First-principles data

With r2SCAN+U+rVV10, we obtain for Rb2KTiCl6 (space group Immm) a formation energy of -2.13 eV/atom.
Calculations on TaMoC (space group #156) with DFT-r2SCAN yield a formation energy of -0.41 eV/atom.